compound	space group	case	functional	mean outward shift of the defect site's first shell of neighbours [Å]	largest shift of a host atom [Å]
ordered In0.875Al0.125P0.75As0.25	R3m, no. 160	neutral V_In (site 6 of 7), 48-atom cell	DFT-r2SCAN	-0.347	0.380
Sc2In3GaN6	Pm	neutral N vacancy (next to 5 In and 1 Sc), 24-atom cell	DFT-r2SCAN	-0.004	0.153
ZrNiSi	Pnma	neutral Zr-on-Ni antisite, 24-atom cell	DFT-r2SCAN	0.171	0.196
Ni5Cr3	Cmmm, no. 65	neutral V_Cr (next to 2 Cr and 10 Ni), 32-atom cell	DFT-r2SCAN	-0.046	0.234
GaCo2Fe	P4/mmm, no. 123	neutral Co_Fe, 32-atom cell	DFT-r2SCAN	-0.018	0.018
Ag3CuCo2Sn2	R-3m	neutral Cu-on-Co antisite, 32-atom cell	DFT-PBEsol	0.013	0.354
CuAgO2	P63/mmc, no. 194	neutral V_Ag, 32-atom cell	DFT-r2SCAN	0.016	0.019
ordered Ga0.5Al0.5As0.5Sb0.5	P3m1, no. 156	neutral V_Ga, 36-atom cell	DFT-r2SCAN	-0.113	0.435